First-principles data

[DFT-PBEsol] Fe8Ga2AlZn [P-1]: formation enthalpy = -0.13 eV per atom
[DFT (LDA)] La2Co2SnSi [P4mm] (remark: doubtful: it includes the strain energy of another functional's geometry): formation enthalpy = -0.51 eV per atom
[DFT (LDA)] Zn4Pt2InAl [P-6m2]: formation enthalpy = -0.36 eV per atom
[DFT (LDA)] tetragonal BeGeSb₂ [I4̄2d]: formation enthalpy = 0.06 eV per atom
[PET-OMAD-S (machine-learned potential)] rhombohedral AlGa₂N₅Sc₂ [R3̄m]: formation enthalpy = -1.14 eV per atom
[DFT (r2SCAN)] orthorhombic Ba₃CaTe₄ [Cmmm]: formation enthalpy = -2.04 eV per atom
[DFT (r2SCAN)] In3BiTa4O16 [P1]: formation enthalpy = -2.53 eV per atom
[hybrid DFT (HSE06)] orthorhombic GeNi₄Y [Cmmm]: formation enthalpy = -0.49 eV per atom
[DFT (r2SCAN)] orthorhombic AlGa₄P₅ [Imm2]: formation enthalpy = -0.57 eV per atom
[hybrid DFT (HSE06)] orthorhombic Sb₂SnSrZn [Cmc2₁]: formation enthalpy = -0.46 eV per atom
[DFT (r2SCAN)] rhombohedral Pb₅SSeTe₃ [R3m]: formation enthalpy = -0.38 eV per atom
[r2SCAN+D4+SOC] rhombohedral CdF₆Si [R3̄]: formation enthalpy = -3.11 eV per atom
[DFT-PBEsol] tetragonal H₂K₂Pd [I4/mmm]: formation enthalpy = -0.25 eV per atom
[hybrid DFT (HSE06)] InAlGa2P2Bi2 [Amm2]: formation enthalpy = -0.16 eV per atom
[DFT (r2SCAN)] rhombohedral BeSe₂Zn [R3̄m]: formation enthalpy = -0.41 eV per atom
[DFT (LDA)] orthorhombic CuHfIr [Cmcm]: formation enthalpy = -0.64 eV per atom